Simulation summary

We ran DFT (r2SCAN) on MgTi4C2P (P-6m2) and found that its density of states within about 0.2 eV of the Fermi level is 0.640 states/eV per atom.

We ran LDA (VWN) on Ni2AlMo3 (P3m1) and found that its density of states within about 0.2 eV of the Fermi level is 0.978 states/eV per atom.

We ran HISS+SOC on HfAuPtZn (F-43m) and found that its density of states within about 0.2 eV of the Fermi level is 0.366 states/eV per atom and its mean Fermi velocity is 8.423 10⁵ m/s.

When ditungsten nitride (W2N) (Pmmn) is calculated with DFT-PBEsol, the density of states within about 0.2 eV of the Fermi level is 0.325 states/eV per atom, the Drude plasma energy (mean over directions) is 4.478 eV and the resistivity times mean free path, ρλ (mean over directions) is 13.62 10⁻¹⁶ Ω m².

We ran DFT-PBEsol on MoZr2TaP4 (Pmm2) and found that its density of states within about 0.2 eV of the Fermi level is 0.675 states/eV per atom, its shear modulus (Hill average) is 93.03 GPa, its Young's modulus (Hill average) is 237.1 GPa, its Poisson's ratio (Hill average) is 0.274, its longitudinal speed of sound in a polycrystal is 6.369 km/s and its transverse speed of sound in a polycrystal is 3.553 km/s.

When InAg2 (C2/m) (in the Mg2In lattice) is calculated with DFT-PBEsol, the density of states within about 0.2 eV of the Fermi level is 0.338 states/eV per atom, the Drude plasma energy (mean over directions) is 7.411 eV and the resistivity times mean free path, ρλ (mean over directions) is 11.08 10⁻¹⁶ Ω m².

When Al2CuRu3 (P3m1) is calculated with DFT (r2SCAN), the density of states within about 0.2 eV of the Fermi level is 0.866 states/eV per atom, the Drude plasma energy (mean over directions) is 4.307 eV, the Drude plasma energy (in the basal plane) is 4.739 eV, the Drude plasma energy (along c) is 3.275 eV, the resistivity times mean free path, ρλ (mean over directions) is 9.264 10⁻¹⁶ Ω m² and the resistivity times mean free path, ρλ (in the basal plane) is 7.767 10⁻¹⁶ Ω m².

When CrSc2N3 (I4/mmm) (in the Sc2TiN3 lattice) is calculated with r2SCAN+rVV10, the density of states within about 0.2 eV of the Fermi level is 0.059 states/eV per atom, the spin polarisation near the Fermi level is 72.86 % and the largest spin moment on one atom is 2.818 μB.

When CuRh2Pt (Cmmm) is calculated with HSE03, the density of states within about 0.2 eV of the Fermi level is 0.983 states/eV per atom and the mean Fermi velocity is 4.087 10⁵ m/s.

We ran vdW-DF2 on Ga3PtLa (I4mm) and found that its density of states within about 0.2 eV of the Fermi level is 0.514 states/eV per atom.

We ran DFT (r2SCAN) on CoCu8 (I4/mmm) (in the Cu8Al lattice) and found that its density of states within about 0.2 eV of the Fermi level is 0.340 states/eV per atom, its spin polarisation near the Fermi level is -10.48 % and its largest spin moment on one atom is 1.881 μB.

We ran TM on SnGe5C2 (R3m) (+1.5% biaxial strain in the (0001) plane, other dimensions held) and found that its density of states within about 0.2 eV of the Fermi level is 0.093 states/eV per atom.